DFT results

Crystal; Symmetry; Method; Heat of formation [eV/atom]; experiment
Rb3YF6; R-3; r2SCAN meta-GGA; -3.6; -
BaSbO3; R-3; r2SCAN+rVV10; -2.3; -
KSnAs; P6_3mc; r2SCAN meta-GGA; -0.5; -
Li2CuBr2Cl; P3m1; r2SCAN+rVV10; -1.4; -
PdH (palladium hydride); P3m1; r2SCAN meta-GGA; -0.1; -
RbLiO; P4/nmm; r2SCAN+rVV10; -1.5; -
Mg2Be2As3; R-3m; r2SCAN meta-GGA; -0.4; -
PrRuGe; P4/nmm; r2SCAN meta-GGA; -0.7; -
LaCu2Al2; I4/mmm; DFT (PBEsol); -0.4; -
MgAs; Fm-3m; r2SCAN meta-GGA; -0.4; -
RbPd2Se3; R-3m; optB86b-vdW; -0.6; -
CaAuAs; P6_3/mmc; r2SCAN+rVV10; -1.0; -
ilmenite-type magnesium metagermanate; R-3; HSE06 hybrid DFT; -2.2; MgGeO3 (phase not stated): formation enthalpy -1208.3 kJ/mol (298 K)
Pb2(CO3)Br2; P4/mbm; r2SCAN+rVV10; -1.4; -
Ca7Tl2N2Te; Cmmm; r2SCAN+rVV10; -1.0; -
K3Pt2Tl3; P-62m; r2SCAN+rVV10; -0.1; -
K2Si2O5; Cc; r2SCAN meta-GGA; -2.7; formation enthalpy -2508.7 kJ/mol (monoclinic, 298 K)
AlVO4 (aluminium vanadate); P2/c; r2SCAN+rVV10; -2.9; -
NaCu3S2; Fd-3m; r2SCAN meta-GGA; -0.5; -
NbS2 (niobium disulphide); R3m; r2SCAN meta-GGA; -1.2; NbS2 (phase not stated): formation enthalpy -356 kJ/mol (298.15 K)
TiMoH4; P4/mmm; r2SCAN meta-GGA; -0.3; -
MgHf3S6; C2/m; DFT (PBEsol); -1.6; -
LuScNi2B8; Amm2; DFT (PBEsol); -0.6; -
Li2Si7O15; Aem2; r2SCAN+rVV10; -3.0; -
OsBe2; Fd-3m; DFT (PBEsol); -0.3; -
Ac3Te4; I-43d; r2SCAN meta-GGA; -1.9; -
RbNa2Nb3O9; Pmc21; r2SCAN+rVV10; -2.8; -
Ta3PTe3; P6_3/m; r2SCAN meta-GGA; -0.5; -
CaGa2As2O7; R32; HSE06 hybrid DFT; -1.9; -
KTl3F4; P4mm; vdW-DF-cx; -2.0; -
BaPbBr3Cl; P2_1/m; r2SCAN meta-GGA; -1.9; -
Na4In2F; Cmmm; r2SCAN meta-GGA; -0.9; -